Relaxed structures from a DFT study of Cr on Si's site at the C core of the Lomer edge dislocation in SiC (F-43m)

They can include metastable forms and reference structures, such as a clean host or a free molecule. Learned potentials proposed many of the starting structures, and made any amorphous part.

The defect in the dipole's cell (C280CrSi279, net moment 2 μB), relaxed in r2SCAN:
560
Lattice="15.3561 -15.482 -1.5404 15.3562 15.482 1.5401 0 0 12.3218" pbc="T T T"
Si 15.317 -13.819 0
C 16.97 -12.725 0
C 13.92 -12.65 0
Si 15.747 -9.397 0
Si 18.826 -9.444 0
Si 12.737 -9.32 0
Si 9.729 -9.208 0
C 20.43 -8.356 -0.001
C 14.276 -8.265 0
C 17.313 -8.305 0
C 8.187 -8.196 0
C 11.27 -8.208 0
Si 6.649 -5.162 0
Si 9.725 -5.162 0
Si 12.733 -5.073 0
Si 15.729 -4.99 0
Si 18.816 -4.95 0
Si 21.957 -4.888 0.005
Si 25.13 -4.888 0.004
C 8.187 -4.177 0
C 5.179 -4.059 0
C 11.196 -4.059 0
C 14.162 -3.907 0
C 17.211 -3.862 0
C 20.332 -3.793 0.001
C 26.755 -3.793 0.001
C 23.544 -3.728 -0.015
Si 7.038 -1.039 0
Si 9.337 -1.039 0
Si 4.178 -0.678 0
Si 12.196 -0.677 0
Si 1.129 -0.583 0
Si 15.246 -0.583 0
Si 18.346 -0.513 0
Si 28.741 -0.513 -0.001
Si 21.523 -0.353 -0.001
Si 25.565 -0.352 -0.002
C 15.072 -14.904 1.541
Si 14.075 -11.563 1.541
Si 17.124 -11.632 1.54
C 18.76 -10.562 1.54
C 15.665 -10.489 1.541
C 12.677 -10.375 1.54
Si 8.187 -7.184 1.54
Si 11.272 -7.187 1.54
Si 14.286 -7.197 1.54
Si 17.323 -7.194 1.54
Si 20.431 -7.209 1.54
Si 23.543 -7.212 1.54
C 6.641 -6.177 1.54
C 9.734 -6.177 1.54
C 12.777 -6.119 1.54
C 15.786 -6.083 1.54
C 18.864 -6.077 1.54
C 21.983 -6.045 1.54
Si 8.187 -3.174 1.54
Si 5.252 -3.017 1.54
Si 11.123 -3.017 1.54
Si 14.036 -2.822 1.54
Si 17.084 -2.76 1.54
Si 20.232 -2.665 1.54
Si 26.855 -2.665 1.54
Cr 23.544 -2.474 1.542
C 6.772 -2.048 1.54
C 9.602 -2.048 1.54
C 3.932 -1.759 1.54
C 12.442 -1.758 1.54
C 15.457 -1.67 1.54
C 18.538 -1.61 1.54
C 28.549 -1.61 1.54
C 21.679 -1.441 1.541
C 25.408 -1.44 1.54
Si 6.234 1.435 1.54
Si 10.14 1.435 1.54
Si 3.049 1.598 1.54
Si 13.326 1.598 1.54
Si 16.414 1.663 1.54
Si 19.432 1.762 1.54
Si 27.655 1.763 1.54
Si 22.255 2.085 1.54
Si 24.832 2.084 1.54
C 8.188 2.408 1.54
C 4.78 2.655 1.54
C 11.595 2.655 1.54
C 14.761 2.757 1.54
C 17.811 2.832 1.54
C 20.7 3.047 1.54
C 26.387 3.047 1.54
C 23.544 3.322 1.54
Si 6.621 5.944 1.54
Si 9.753 5.944 1.54
Si 12.904 6.038 1.54
Si 15.984 6.084 1.54
Si 18.994 6.162 1.54
Si 22.002 6.274 1.54
C 8.187 7.109 1.54
C 11.301 7.126 1.54
C 14.418 7.176 1.54
C 17.455 7.216 1.54
C 20.461 7.274 1.54
Si 18.998 10.409 1.54
Si 12.915 10.532 1.54
Si 16.002 10.492 1.54
C 14.52 11.621 1.54
C 17.569 11.575 1.54
Si 15.316 -13.819 3.081
C 16.97 -12.725 3.081
C 13.919 -12.65 3.082
Si 15.747 -9.397 3.081
Si 18.826 -9.444 3.081
Si 12.737 -9.32 3.081
Si 9.729 -9.208 3.081
C 20.43 -8.356 3.081
C 14.276 -8.265 3.081
C 17.313 -8.305 3.081
C 8.187 -8.196 3.081
C 11.27 -8.208 3.081
Si 6.649 -5.162 3.081
Si 9.725 -5.162 3.081
Si 12.733 -5.073 3.081
Si 15.729 -4.99 3.081
Si 18.816 -4.95 3.081
Si 21.957 -4.888 3.076
Si 25.131 -4.889 3.076
C 8.187 -4.177 3.081
C 5.179 -4.059 3.081
C 11.196 -4.059 3.08
C 14.162 -3.907 3.081
C 17.21 -3.861 3.081
C 20.332 -3.793 3.08
C 26.755 -3.793 3.079
C 23.543 -3.728 3.096
Si 7.038 -1.039 3.081
Si 9.337 -1.039 3.081
Si 4.178 -0.678 3.081
Si 12.196 -0.677 3.081
Si 1.129 -0.583 3.081
Si 15.246 -0.583 3.081
Si 18.346 -0.514 3.081
Si 28.741 -0.513 3.081
Si 21.523 -0.353 3.082
Si 25.564 -0.352 3.082
C 5.897 0.377 3.081
C 10.477 0.377 3.081
C 2.801 0.515 3.081
C 13.574 0.515 3.081
C 16.659 0.577 3.081
C 19.747 0.682 3.086
C 27.341 0.682 3.085
C 22.723 1.066 3.08
C 24.365 1.066 3.08
Si 8.188 3.576 3.081
Si 4.907 3.761 3.081
Si 11.468 3.761 3.081
Si 14.607 3.85 3.081
Si 17.656 3.919 3.081
Si 20.609 4.099 3.081
Si 26.478 4.099 3.081
Si 23.544 4.287 3.081
C 6.596 4.782 3.081
C 9.779 4.782 3.08
C 12.971 4.92 3.081
C 16.066 4.993 3.081
C 19.054 5.107 3.081
C 22.013 5.269 3.081
C 25.074 5.269 3.081
Si 11.3 8.273 3.081
Si 14.408 8.288 3.081
Si 17.445 8.285 3.08
Si 20.459 8.294 3.08
C 9.748 9.437 3.081
C 12.866 9.405 3.081
C 15.945 9.398 3.081
C 18.954 9.363 3.08
Si 14.647 12.722 3.081
Si 17.695 12.66 3.08
C 16.274 13.812 3.081
C 15.068 -14.906 4.621
Si 14.075 -11.563 4.622
Si 17.123 -11.632 4.621
C 18.76 -10.562 4.621
C 15.665 -10.489 4.621
C 12.677 -10.375 4.621
Si 8.187 -7.184 4.621
Si 11.272 -7.187 4.621
Si 14.286 -7.197 4.621
Si 17.323 -7.194 4.621
Si 20.431 -7.207 4.621
Si 23.543 -7.209 4.621
C 6.641 -6.177 4.621
C 9.734 -6.177 4.621
C 12.777 -6.119 4.621
C 15.786 -6.083 4.621
C 18.865 -6.077 4.621
C 21.984 -6.041 4.622
Si 8.187 -3.174 4.621
Si 5.251 -3.017 4.621
Si 11.124 -3.017 4.621
Si 14.039 -2.822 4.621
Si 17.094 -2.759 4.62
Si 20.253 -2.667 4.619
Si 26.834 -2.667 4.619
Si 23.543 -2.522 4.613
C 6.771 -2.048 4.621
C 9.603 -2.048 4.621
C 3.93 -1.759 4.621
C 12.444 -1.758 4.621
C 15.463 -1.67 4.621
C 18.557 -1.612 4.62
C 28.531 -1.611 4.62
C 21.765 -1.476 4.619
C 25.323 -1.475 4.619
Si 6.234 1.435 4.621
Si 10.14 1.435 4.621
Si 3.048 1.598 4.621
Si 13.326 1.598 4.621
Si 16.415 1.663 4.621
Si 19.433 1.763 4.624
Si 27.655 1.763 4.624
Si 22.255 2.084 4.62
Si 24.832 2.084 4.62
C 8.188 2.409 4.621
C 4.78 2.655 4.621
C 11.595 2.655 4.621
C 14.761 2.757 4.621
C 17.812 2.832 4.623
C 20.7 3.047 4.621
C 26.387 3.048 4.621
C 23.544 3.322 4.621
Si 6.621 5.944 4.621
Si 9.753 5.944 4.621
Si 12.904 6.038 4.621
Si 15.984 6.085 4.621
Si 18.994 6.162 4.621
Si 22.002 6.274 4.621
C 8.187 7.109 4.621
C 11.301 7.126 4.621
C 14.418 7.176 4.621
C 17.455 7.217 4.621
C 20.461 7.274 4.621
Si 18.998 10.409 4.621
Si 12.915 10.532 4.621
Si 16.002 10.492 4.621
C 14.521 11.621 4.621
C 17.569 11.575 4.621
Si 15.314 -13.82 6.161
C 13.917 -12.652 6.161
C 16.969 -12.725 6.161
Si 15.748 -9.397 6.161
Si 18.827 -9.443 6.161
Si 12.737 -9.32 6.161
Si 9.729 -9.208 6.161
C 20.431 -8.355 6.162
C 14.276 -8.265 6.161
C 17.313 -8.305 6.161
C 8.187 -8.195 6.161
C 11.27 -8.208 6.161
Si 6.649 -5.162 6.161
Si 9.726 -5.162 6.161
Si 12.734 -5.072 6.161
Si 15.731 -4.989 6.161
Si 18.82 -4.949 6.161
Si 21.965 -4.879 6.159
Si 25.123 -4.879 6.159
C 8.187 -4.177 6.161
C 5.178 -4.059 6.161
C 11.196 -4.059 6.161
C 14.163 -3.907 6.161
C 17.214 -3.861 6.161
C 20.338 -3.791 6.16
C 26.749 -3.791 6.16
C 23.544 -3.69 6.158
Si 7.037 -1.04 6.161
Si 9.337 -1.039 6.161
Si 4.177 -0.678 6.161
Si 12.197 -0.678 6.161
Si 1.126 -0.583 6.161
Si 15.249 -0.583 6.161
Si 18.354 -0.516 6.161
Si 28.734 -0.515 6.161
Si 21.547 -0.363 6.161
Si 25.54 -0.363 6.161
C 5.897 0.377 6.161
C 10.478 0.377 6.161
C 2.799 0.515 6.161
C 13.576 0.515 6.161
C 16.663 0.576 6.161
C 19.758 0.674 6.162
C 27.329 0.674 6.162
C 22.725 1.068 6.161
C 24.362 1.068 6.161
Si 8.188 3.576 6.161
Si 4.907 3.761 6.161
Si 11.468 3.761 6.161
Si 14.608 3.85 6.162
Si 17.656 3.919 6.162
Si 20.609 4.099 6.161
Si 26.478 4.1 6.161
Si 23.544 4.287 6.161
C 6.596 4.782 6.161
C 9.778 4.782 6.161
C 12.971 4.92 6.162
C 16.066 4.993 6.162
C 19.054 5.107 6.161
C 22.013 5.269 6.161
C 25.074 5.269 6.161
Si 11.299 8.275 6.162
Si 14.407 8.288 6.161
Si 17.445 8.285 6.161
Si 20.459 8.295 6.161
C 9.747 9.441 6.163
C 12.866 9.405 6.161
C 15.945 9.399 6.161
C 18.954 9.363 6.161
Si 14.637 12.723 6.161
Si 17.691 12.66 6.161
C 16.268 13.812 6.161
C 15.068 -14.906 7.701
Si 14.075 -11.563 7.7
Si 17.123 -11.632 7.701
C 18.76 -10.562 7.701
C 15.665 -10.489 7.701
C 12.677 -10.375 7.701
Si 8.187 -7.184 7.701
Si 11.272 -7.187 7.701
Si 14.287 -7.196 7.701
Si 17.325 -7.193 7.701
Si 20.435 -7.204 7.701
Si 23.543 -7.207 7.701
C 6.641 -6.176 7.701
C 9.734 -6.176 7.701
C 12.777 -6.119 7.701
C 15.787 -6.083 7.701
C 18.867 -6.075 7.701
C 21.989 -6.034 7.701
Si 8.187 -3.174 7.701
Si 5.251 -3.017 7.701
Si 11.124 -3.017 7.701
Si 14.04 -2.822 7.701
Si 17.096 -2.759 7.701
Si 20.256 -2.667 7.701
Si 26.832 -2.667 7.701
Si 23.543 -2.532 7.701
C 6.771 -2.049 7.701
C 9.603 -2.048 7.701
C 3.93 -1.759 7.701
C 12.445 -1.759 7.701
C 15.464 -1.671 7.701
C 18.558 -1.612 7.701
C 28.529 -1.612 7.701
C 21.77 -1.479 7.701
C 25.317 -1.479 7.701
Si 6.234 1.435 7.701
Si 10.141 1.435 7.701
Si 3.048 1.597 7.701
Si 13.327 1.597 7.701
Si 16.417 1.662 7.701
Si 19.437 1.759 7.701
Si 27.65 1.759 7.701
Si 22.255 2.085 7.701
Si 24.833 2.085 7.701
C 8.188 2.408 7.701
C 4.78 2.655 7.701
C 11.595 2.655 7.701
C 14.762 2.757 7.701
C 17.814 2.83 7.701
C 20.701 3.047 7.701
C 26.387 3.048 7.701
C 23.544 3.322 7.701
Si 6.622 5.945 7.701
Si 9.753 5.945 7.702
Si 12.904 6.038 7.702
Si 15.983 6.085 7.701
Si 18.994 6.162 7.701
Si 22.002 6.274 7.701
C 8.187 7.11 7.702
C 11.3 7.127 7.702
C 14.417 7.177 7.702
C 17.455 7.217 7.701
C 20.461 7.274 7.701
Si 18.997 10.41 7.701
Si 12.911 10.533 7.701
Si 16 10.492 7.701
C 14.517 11.621 7.701
C 17.567 11.575 7.701
Si 15.316 -13.819 9.241
C 16.97 -12.725 9.241
C 13.919 -12.65 9.24
Si 15.747 -9.397 9.241
Si 18.827 -9.444 9.241
Si 12.737 -9.32 9.241
Si 9.729 -9.208 9.241
C 20.431 -8.355 9.24
C 14.276 -8.265 9.241
C 17.313 -8.305 9.241
C 8.187 -8.196 9.241
C 11.27 -8.208 9.241
Si 6.649 -5.162 9.242
Si 9.726 -5.162 9.242
Si 12.734 -5.072 9.241
Si 15.731 -4.989 9.241
Si 18.82 -4.949 9.242
Si 21.965 -4.879 9.243
Si 25.122 -4.879 9.243
C 8.187 -4.177 9.242
C 5.178 -4.059 9.242
C 11.196 -4.059 9.242
C 14.163 -3.907 9.241
C 17.214 -3.861 9.242
C 20.338 -3.791 9.242
C 26.749 -3.791 9.242
C 23.544 -3.69 9.244
Si 7.037 -1.04 9.241
Si 9.337 -1.039 9.241
Si 4.177 -0.678 9.242
Si 12.197 -0.678 9.241
Si 1.126 -0.583 9.242
Si 15.249 -0.583 9.241
Si 18.354 -0.516 9.242
Si 28.734 -0.515 9.241
Si 21.548 -0.363 9.242
Si 25.54 -0.363 9.241
C 5.897 0.377 9.242
C 10.478 0.377 9.242
C 2.799 0.514 9.242
C 13.576 0.515 9.241
C 16.663 0.576 9.242
C 19.759 0.674 9.241
C 27.329 0.674 9.241
C 22.725 1.068 9.242
C 24.363 1.068 9.242
Si 8.188 3.576 9.242
Si 4.907 3.761 9.241
Si 11.468 3.761 9.241
Si 14.608 3.85 9.241
Si 17.656 3.919 9.241
Si 20.609 4.099 9.241
Si 26.478 4.1 9.241
Si 23.544 4.287 9.242
C 6.596 4.782 9.241
C 9.778 4.782 9.241
C 12.971 4.92 9.241
C 16.066 4.993 9.241
C 19.054 5.107 9.241
C 22.013 5.269 9.241
C 25.074 5.269 9.241
Si 11.296 8.278 9.241
Si 14.406 8.289 9.241
Si 17.444 8.285 9.241
Si 20.459 8.295 9.242
C 9.742 9.448 9.241
C 12.864 9.407 9.242
C 15.944 9.399 9.242
C 18.954 9.363 9.242
Si 14.635 12.723 9.242
Si 17.691 12.66 9.241
C 16.267 13.811 9.241
C 15.072 -14.904 10.781
Si 14.075 -11.563 10.781
Si 17.124 -11.632 10.781
C 18.76 -10.562 10.781
C 15.665 -10.489 10.781
C 12.677 -10.375 10.782
Si 8.187 -7.184 10.782
Si 11.272 -7.187 10.782
Si 14.286 -7.197 10.781
Si 17.323 -7.194 10.781
Si 20.432 -7.207 10.781
Si 23.543 -7.209 10.782
C 6.641 -6.177 10.782
C 9.734 -6.177 10.782
C 12.777 -6.119 10.782
C 15.786 -6.083 10.781
C 18.865 -6.077 10.781
C 21.984 -6.041 10.78
Si 8.187 -3.174 10.782
Si 5.251 -3.017 10.782
Si 11.124 -3.017 10.782
Si 14.039 -2.822 10.782
Si 17.094 -2.759 10.782
Si 20.253 -2.667 10.783
Si 26.834 -2.667 10.783
Si 23.544 -2.523 10.79
C 6.771 -2.048 10.782
C 9.603 -2.048 10.782
C 3.93 -1.759 10.782
C 12.444 -1.758 10.782
C 15.463 -1.67 10.782
C 18.556 -1.612 10.782
C 28.531 -1.611 10.782
C 21.765 -1.476 10.784
C 25.323 -1.475 10.784
Si 6.234 1.435 10.782
Si 10.14 1.435 10.782
Si 3.049 1.597 10.782
Si 13.326 1.598 10.781
Si 16.415 1.663 10.781
Si 19.433 1.762 10.779
Si 27.655 1.763 10.779
Si 22.255 2.084 10.782
Si 24.833 2.085 10.782
C 8.188 2.408 10.782
C 4.78 2.655 10.782
C 11.595 2.655 10.782
C 14.761 2.757 10.781
C 17.812 2.832 10.78
C 20.7 3.047 10.781
C 26.387 3.048 10.781
C 23.544 3.321 10.782
Si 6.622 5.944 10.781
Si 9.753 5.945 10.781
Si 12.904 6.038 10.781
Si 15.984 6.085 10.781
Si 18.994 6.162 10.782
Si 22.002 6.274 10.782
C 8.187 7.11 10.781
C 11.3 7.127 10.781
C 14.418 7.177 10.781
C 17.455 7.217 10.781
C 20.461 7.274 10.782
Si 18.997 10.41 10.782
Si 12.911 10.533 10.782
Si 16 10.492 10.782
C 14.517 11.621 10.782
C 17.567 11.575 10.782
C 5.897 0.377 12.322
C 10.477 0.377 12.322
C 2.801 0.515 12.322
C 13.574 0.515 12.322
C 16.659 0.577 12.322
C 19.746 0.682 12.317
C 27.341 0.682 12.317
C 22.722 1.066 12.323
C 24.365 1.066 12.323
Si 8.188 3.576 12.322
Si 4.907 3.761 12.322
Si 11.467 3.761 12.322
Si 14.607 3.85 12.322
Si 17.656 3.919 12.321
Si 20.609 4.099 12.322
Si 26.479 4.099 12.322
Si 23.544 4.287 12.322
C 6.596 4.782 12.322
C 9.778 4.782 12.322
C 12.971 4.92 12.321
C 16.066 4.993 12.322
C 19.053 5.107 12.322
C 22.013 5.269 12.322
C 25.074 5.269 12.322
Si 11.299 8.275 12.321
Si 14.407 8.288 12.322
Si 17.445 8.285 12.322
Si 20.459 8.295 12.322
C 9.747 9.441 12.32
C 12.866 9.405 12.322
C 15.945 9.398 12.322
C 18.954 9.363 12.322
Si 14.637 12.723 12.322
Si 17.691 12.66 12.322
C 16.268 13.812 12.322
